At the r2SCAN level, cubic SrTiO3 (Pm-3m) with Y on 12.5% of the Sr sites (2.1×10²¹ cm⁻³) (periodic array of neutral dopants, at the undoped r2SCAN lattice) (remark: not checked against measurements; forms that distort the whole host were lower) shows an average linear lattice strain if the cell were allowed to relax of -0.167 %, a doping-induced linear strain coefficient β (ε = βN) of -0.80 Å³ and a calculated ΔEg from dopant-induced strain only of 0.011 eV. According to r2SCAN, Zn2SnO4 (P4122):Sb_Sn 25%, 3.1×10²¹ cm⁻³ (periodic array of neutral dopants, at the undoped r2SCAN lattice) (remark: not checked against measurements) has an average linear lattice strain if the cell were allowed to relax of 0.420 %, a relative c-axis expansion expected on cell optimization of 0.343 %, a basal-plane strain upon cell relaxation of 0.459 %, a doping-induced linear strain coefficient β (ε = βN) of 1.36 Å³ and a calculated ΔEg from dopant-induced strain only of -0.050 eV.